C3 Hf1 Nb1 W2 in R3m, No. 160, Zr incorporated on the Nb sublattice, 1 in 4 / PET-OMat-S (machine-learned potential) / substitution energy: -0.17 eV
C1 Hf4 N3 in Pm-3m, No. 221 / DFT-LDA / density: 14.06 g/cm³ / mean distance to the nearest neighbour: 2.246 Å / lattice constant a: 4.493 Å / mean distance from N to its 6 nearest neighbours: 2.246 Å / mean distance from C to its 6 nearest neighbours: 2.246 Å
Al2 Ga1 In1 N4 in Pmm2, No. 25 / GGA-PBEsol / theoretical widest gap near the Fermi level: 1.731 eV / theoretical gap between filled and empty levels: 1.731 eV
PdAs$_2$ (palladium diarsenide) in C2/c, No. 15 / DFT-LDA / energy of formation: -0.27 eV per atom
Au1 Cd1 Sn2 in P-3m1, No. 164 / GGA-PBE / density of states within about 0.2 eV of the Fermi level: 0.338 states/eV per atom / mean Fermi velocity: 8.880 10⁵ m/s
B8 Os1 Ru3 in Amm2, No. 38 / DFT-LDA / lattice constant a: 4.606 Å / lattice constant b: 5.670 Å / lattice constant c: 8.023 Å
α-calcium fluoride, neutral missing F atom, 24-atom cell, F-rich / GGA-PBEsol / defect formation energy: 6.64 eV
Co1 Cu1 in R-3m, No. 166, (11-20) surface plane, 6.2 Å film / MEAM (force field) / surface energy: 1.70 J/m²
As3 Ga1 Ti2 in P-6m2, No. 187, neutral missing Ti atom, 24-atom cell, from the pure elements / MS2 (remark: doubtful: it includes the strain energy of another functional's geometry) / defect formation energy: 2.43 eV
MgZnGe2O4 in Pm / GGA-PBEsol / mean electron mass: 0.39 electron masses
F4 Mn1 Ni1 in Cmmm, No. 65, neutral missing F atom (next to 1 Mn and 2 Ni), 24-atom cell / HSE / theoretical widest gap near the Fermi level: 1.815 eV / theoretical gap between filled and empty levels: 1.815 eV / net spin moment of the cell: 13 μB / largest spin moment on one atom: 4.196 μB
Cd2MnS3 in P3m1, P substituting for S (next to 3 Cd and 1 Mn), 1 in 12 / r²SCANh (remark: not the ground state) / theoretical widest gap near the Fermi level: 1.320 eV / theoretical gap between filled and empty levels: 0.000 eV / net spin moment of the cell: 19 μB / largest spin moment on one atom: 4.466 μB